- bare Ir(111), ordered monolayer of the carboxylic acid C13H23F3O2 (R-COOH → RCOO* + ½ H2, R = 12,12,12-trifluorododecyl), 3.14 molecules per nm², 1 per cell: r²SCAN+rVV10 on rev-vdW-DF2 geometries (remark: not checked against measurements) work function of the uncoated surface 5.64 eV